Computed values

According to TPSS, vacancy-ordered double perovskite Rb2TeCl6 in Fm-3m has a calculated direct gap Eg,dir of 3.012 eV.